Simulation summary

A boron-for-carbon substitution (site 2 of 2) in Nb<sub>7</sub>C<sub>3</sub>N<sub>4</sub> (#187) (16.7% B-doped) was studied in r2SCAN-L, where its mean density of states in a window of roughly ±0.4 eV centred on E<sub>F</sub> equals 0.482 states/eV per atom.
Ni<sub>6</sub>Co<sub>2</sub>CuIn<sub>6</sub> (#148) was studied in SOGGA11, where its calculated band-gap energy equals 0.0 eV.
Sc4Au3Sn (R-3m) was studied in PBEsol, where its incompressibility equals 103 GPa.
A sulfur-for-carbon substitution in Ti<sub>2</sub>AlC MAX phase (#194) (1 in every 8 substituted) was studied in MACE-MPA-0 (machine-learned potential), where its ΔE<sub>sub</sub> equals 0.7 eV.
Within PBEsol, Zr<sub>2</sub>Pt<sub>3</sub>Si<sub>4</sub> (#64) is found to have a cell volume per atom of 15 Å³/atom.
The (100) surface of SnSe3 (P21/m) (16.8 Å film) was studied in PBEsol, where its electron affinity χ equals 4.4 eV.
Within MS-PBEl, a (110)-oriented surface of Ca<sub>2</sub>Pd<sub>3</sub> (#64) (9.4-Å-thick slab) is found to have a mean density of states in a window of roughly ±0.2 eV centred on E<sub>F</sub> of 0.462 states/eV per atom.
Within PBEsol, neutral gallium on the aluminum site (site 3 of 3) in GaAl<sub>5</sub>As<sub>6</sub> (#25) (calculated in a cell of 24 atoms) is found to have a mean outward NN displacement Δr around the defect of -0.002 Å and a greatest distance moved by any host atom of 0.005 Å.
Within r2SCAN+SOC, Pb substituting for Bi in Ti6PdBi (Pm-3) (1 in 4) is found to have a mean density of states in a window of roughly ±0.4 eV centred on E<sub>F</sub> of 1.021 states/eV per atom.
Within PBEsol, CaAg<sub>2</sub>In (#194) is found to have an incompressibility of 64 GPa.
Within GAM, a neutral iridium vacancy in IrB<sub>3</sub> (#187) (calculated in a cell of 72 atoms) is found to have a mean density of states in a window of roughly ±0.4 eV centred on E<sub>F</sub> of 0.388 states/eV per atom.
Within r2SCAN+D3(BJ)-ATM, neutral oxygen in an interstitial position in Sr<sub>2</sub>Pd<sub>4</sub>SnSb<sub>3</sub> (#115) (30-atom cell, μ<sub>i</sub> = μ<sub>i</sub>(pure element)) is found to have an E<sub>f</sub> of -2.2 eV.
InRhO<sub>3</sub> perovskite was studied in HSE06, where its calculated band-gap energy equals 2.2 eV.
LaCo4B4 (P42/n) was studied in r2SCAN+SOC, where its mean density of states in a window of roughly ±0.4 eV centred on E<sub>F</sub> equals 0.507 states/eV per atom.
Within PBEsol, MgHfZn (#129) is found to have an incompressibility of 71 GPa.
Within MACE-MPA-0 (machine-learned potential), Mg2RhAu (P4/mmm) is found to have a lowest optical phonon frequency at Γ (imaginary shown as negative) of 89.65 cm^-1.
Cr2GaC (R-3m) was studied in SevenNet-0 (machine-learned potential), where its lowest optical phonon frequency at Γ (imaginary shown as negative) equals 96.27 cm^-1.
PtTaNbTe<sub>6</sub> (#8) was studied in rVV10, where its cell volume per atom equals 28 Å³/atom.
Within optPBE-vdW, a thin (101)-oriented layer of NiCuIn<sub>4</sub> (around 7 Å thick, {111} surface in the parent cubic setting, substitutional Al on the outermost In sites) is found to have a mean density of states in a window of roughly ±0.2 eV centred on E<sub>F</sub> of 0.339 states/eV per atom.
A neutral bromine vacancy (site 1 of 2) in WCl<sub>2</sub>Br<sub>2</sub> (#71) (calculated in a cell of 30 atoms) was studied in r2SCAN (remark: doubtful), where its calculated width of the largest electronic gap close to E<sub>F</sub> equals 0.759 eV.
Within LDA, a (11-20)-oriented surface of Ge<sub>5</sub>Si<sub>4</sub>C (#160) (3.8-Å-thick slab) (remark: doubtful: it includes the strain energy of another functional's geometry) is found to have a surface energy per unit area of 0.8 J m-2.
A (110)-oriented surface of Y<sub>2</sub>SbTe (#123) (15.3-Å-thick slab) was studied in PBEsol, where its surface energy per unit area equals 0.6 J m-2.
A neutral tellurium vacancy (3-fold site) in LaZrTe<sub>3</sub> (#12) (30-atom cell, μ<sub>i</sub> = μ<sub>i</sub>(pure element)) was studied in optPBE-vdW (remark: doubtful: it includes the strain energy of another functional's geometry), where its E<sub>f</sub> equals 3.5 eV.
Within HSE06, a (010)-oriented surface of K<sub>2</sub>HOCl (#11) (8.3-Å-thick slab) is found to have a calculated band-gap energy of 4.9 eV.